Calculated properties

According to LAK on r2SCAN geometries, an O atom (neighbours Ga at 1.89 Å (which has 4 O), Ga at 1.94 Å (4 O), Zn at 2.01 Å (4 O); 2.6 Å from the defect) at an O vacancy holding one H (charge 0; as H on metal; the missing O was bonded to 3 Ga; nearest metals Ga at 1.6 Å, Ga at 1.7 Å, Ga at 1.9 Å, Zn at 3.2 Å and Ga at 3.3 Å) in amorphous gallium zinc oxide with an atomic Ga:Zn ratio of 5:1 (remark: a learned potential made the glass; this form is never the stable one in HSE06) has a s contribution to the local spin moment in the PAW sphere of 0.021 electrons and a p spin population ρp inside the atom's PAW sphere of 0.088 electrons.
At the LAK on r2SCAN geometries level, a Ga atom (neighbours O at 1.82, 1.83 and 1.85 Å; H at 1.61 Å; nearest metal Ga at 3.18 Å; 1.61 Å from the defect) at an O vacancy holding one H (charge 0; as H on metal; the missing O was bonded to 3 Ga; nearest metals Ga at 1.8 Å, In at 2.0 Å, Ga at 2.7 Å, Ga at 3.3 Å and Ga at 3.4 Å) in amorphous In-Ga oxide (In:Ga = 1:1) (remark: a learned potential made the glass; this form is never the stable one in HSE06) shows a s contribution to the local spin moment in the PAW sphere of 0.002 electrons, a p spin population ρp inside the atom's PAW sphere of 0.004 electrons and a d-orbital spin population in the atom's PAW sphere of 0.001 electrons.
At the LAK on r2SCAN geometries level, an In atom (neighbours O at 2.08, 2.13, 2.15, 2.24 and 2.26 Å; nearest metal Zn at 3.05 Å; 5.62 Å from the defect) at an O vacancy (charge +1; the missing O was bonded to 2 In and 2 Zn; nearest metals In at 2.0 Å, Zn at 2.2 Å, Zn at 2.6 Å, In at 3.2 Å and In at 3.5 Å) in amorphous 4:2:3 indium-gallium-zinc oxide (remark: a learned potential made the glass; it may ionize in a larger cell; this form is never the stable one in HSE06) shows a s contribution to the local spin moment in the PAW sphere of 0.011 electrons, a p spin population ρp inside the atom's PAW sphere of 0.006 electrons and a d-orbital spin population in the atom's PAW sphere of 0.004 electrons.
According to r²SCAN, a Ga atom (neighbours O at 1.84, 1.87 and 1.96 Å; nearest metal Ga at 3.03 Å; 1.75 Å from the defect) with the most spin in its sphere at an O vacancy (charge +1; the missing O was bonded to 2 Ga and 1 Zn; nearest metals Ga at 1.8 Å, Zn at 2.1 Å, Ga at 2.7 Å, Zn at 3.1 Å and Zn at 3.6 Å) in InGaZnO4 (amorphous, low density, 5.24 g/cm³) (remark: a learned potential made the glass; this form is never the stable one in HSE06) has a s contribution to the local spin moment in the PAW sphere of 0.140 electrons, a p spin population ρp inside the atom's PAW sphere of 0.121 electrons and a d-orbital spin population in the atom's PAW sphere of 0.002 electrons.
According to r²SCAN, a Zn atom (neighbours O at 1.91, 1.92, 2.06 and 2.29 Å; nearest metal Ga at 2.95 Å; 4.7 Å from the defect) at an O vacancy (charge +1; the missing O was bonded to 1 Ga and 3 Zn; nearest metals Ga at 1.8 Å, Zn at 1.9 Å, Zn at 2.3 Å, Zn at 2.7 Å and Zn at 3.0 Å) in amorphous In-Ga-Zn oxide (In:Ga:Zn = 1:3:6) (remark: a learned potential made the glass; this form is never the stable one in HSE06) has a s contribution to the local spin moment in the PAW sphere of 0.003 electrons, a p spin population ρp inside the atom's PAW sphere of 0.002 electrons and a d-orbital spin population in the atom's PAW sphere of 0.001 electrons.
At the HSE06 on r2SCAN geometries level, an O atom (neighbours Ga at 1.80 Å (which has 4 O), Ga at 1.86 Å (4 O), Zn at 2.00 Å (4 O); 2.24 Å from the defect) at an O vacancy (charge +1; the missing O was bonded to 1 Ga and 2 Zn; nearest metals Zn at 1.6 Å, Zn at 2.0 Å, Ga at 2.8 Å, Ga at 3.2 Å and Ga at 3.4 Å) in amorphous gallium zinc oxide with an atomic Ga:Zn ratio of 1:1 (remark: a learned potential made the glass; this form is never the stable one in HSE06) shows a s contribution to the local spin moment in the PAW sphere of 0.006 electrons and a p spin population ρp inside the atom's PAW sphere of 0.032 electrons.
At the HSE06 on r2SCAN geometries level, an In atom (neighbours O at 2.10, 2.14, 2.15, 2.16 and 2.36 Å; nearest metal In at 3.23 Å; 3.93 Å from the defect) at an O vacancy holding one H (charge 0; as H on metal; the missing O was bonded to 2 In and 2 Zn; nearest metals In at 1.9 Å, In at 2.2 Å, Zn at 2.3 Å, Zn at 2.5 Å and In at 3.5 Å) in amorphous In-Ga-Zn oxide (In:Ga:Zn = 1:1:4) (remark: a learned potential made the glass; it may ionize in a larger cell; this form is never the stable one in HSE06) shows a s contribution to the local spin moment in the PAW sphere of 0.002 electrons, a p spin population ρp inside the atom's PAW sphere of 0.001 electrons and a d-orbital spin population in the atom's PAW sphere of 0.000 electrons.
According to LAK on r2SCAN geometries, an In atom (neighbours O at 2.11, 2.13, 2.18, 2.22, 2.25 and 2.33 Å; nearest metal Zn at 2.98 Å; 5.38 Å from the defect) at an O vacancy (charge +1; the missing O was bonded to 1 In and 2 Zn; nearest metals Zn at 1.7 Å, Zn at 1.9 Å, In at 2.4 Å, In at 3.4 Å and Zn at 3.6 Å) in amorphous indium zinc oxide with an atomic In:Zn ratio of 1:1 (remark: a learned potential made the glass; it may ionize in a larger cell; this form is never the stable one in HSE06) has a s contribution to the local spin moment in the PAW sphere of 0.003 electrons, a p spin population ρp inside the atom's PAW sphere of 0.002 electrons and a d-orbital spin population in the atom's PAW sphere of 0.001 electrons.